DFT results

Within LDA, B2Te5 [I4/m] is found to have a ΘD (elastic) of 233.5 K. Within PBEsol, Cs2TaNbO6 [Pmm2] is found to have a ΘD (elastic) of 295.6 K.